Simulation summary

r2SCAN meta-GGA gives Li2ScIO6 (R3) a calculated least direct gap of 3.70 eV.